Calculated properties

gaseous Ru(CO)2(NH3), name: amminedicarbonylruthenium | G0W0@ωB97X-D3(BJ)//ωB97X-D3(BJ) (remark: not checked against measurements) | binding energy of occupied level 1, counted from the highest, with levels of like energy grouped: 6.4 eV | binding energy of occupied level 2, counted from the highest, with levels of like energy grouped: 7.6 eV | binding energy of occupied level 3, counted from the highest, with levels of like energy grouped: 7.9 eV | binding energy of occupied level 4, counted from the highest, with levels of like energy grouped: 8.9 eV | binding energy of occupied level 5, counted from the highest, with levels of like energy grouped: 13.0 eV | binding energy of occupied level 6, counted from the highest, with levels of like energy grouped: 14.2 eV
gaseous TiH4, name: titanium tetrahydride | G0W0@ωB97X-D3(BJ)//ωB97X-D3(BJ) (remark: not checked against measurements) | binding energy of occupied level 1, counted from the highest, with levels of like energy grouped: 11.4 eV | binding energy of occupied level 2, counted from the highest, with levels of like energy grouped: 12.4 eV
gaseous InH(NMe3), name: hydrido(trimethylamine)indium | G0W0@ωB97X-D3(BJ)//ωB97X-D3(BJ) | binding energy of occupied level 1, counted from the highest, with levels of like energy grouped: 6.9 eV
gaseous InH2(NH2), name: amidodihydridoindium | G0W0@ωB97X-D3(BJ)//ωB97X-D3(BJ) | binding energy of occupied level 1, counted from the highest, with levels of like energy grouped: 9.3 eV
gaseous Nb(tBu)F4, name: (tert-butyl)tetrafluoroniobium | G0W0@ωB97X-D3(BJ)//ωB97X-D3(BJ) (remark: not checked against measurements) | binding energy of occupied level 1, counted from the highest, with levels of like energy grouped: 10.2 eV | binding energy of occupied level 2, counted from the highest, with levels of like energy grouped: 12.6 eV | binding energy of occupied level 3, counted from the highest, with levels of like energy grouped: 13.8 eV | binding energy of occupied level 4, counted from the highest, with levels of like energy grouped: 14.0 eV | binding energy of occupied level 5, counted from the highest, with levels of like energy grouped: 14.2 eV | binding energy of occupied level 6, counted from the highest, with levels of like energy grouped: 14.6 eV
gaseous Ir(C5Me5)(CO), name: carbonyl(pentamethylcyclopentadienyl)iridium | G0W0@ωB97X-D3(BJ)//ωB97X-D3(BJ) (remark: not checked against measurements; a ground state's spin is unsure) | binding energy of occupied level 1, counted from the highest, with levels of like energy grouped: 6.5 eV | binding energy of occupied level 2, counted from the highest, with levels of like energy grouped: 6.6 eV | binding energy of occupied level 3, counted from the highest, with levels of like energy grouped: 7.5 eV | binding energy of occupied level 4, counted from the highest, with levels of like energy grouped: 7.8 eV | binding energy of occupied level 5, counted from the highest, with levels of like energy grouped: 8.1 eV | binding energy of occupied level 6, counted from the highest, with levels of like energy grouped: 8.5 eV
gaseous tBu-amd, name: the neutral radical of the N,N'-di-tert-butylacetamidinato ligand | G0W0@ωB97X-D3(BJ)//ωB97X-D3(BJ) (remark: not checked against measurements) | binding energy of occupied level 1, counted from the highest, with levels of like energy grouped: 9.0 eV | binding energy of occupied level 2, counted from the highest, with levels of like energy grouped: 9.3 eV | binding energy of occupied level 3, counted from the highest, with levels of like energy grouped: 9.7 eV | binding energy of occupied level 4, counted from the highest, with levels of like energy grouped: 10.5 eV | binding energy of occupied level 5, counted from the highest, with levels of like energy grouped: 11.2 eV | binding energy of occupied level 6, counted from the highest, with levels of like energy grouped: 11.7 eV
gaseous SbFCl2, name: dichlorofluoroantimony | G0W0@ωB97X-D3(BJ)//ωB97X-D3(BJ) | binding energy of occupied level 1, counted from the highest, with levels of like energy grouped: 11.1 eV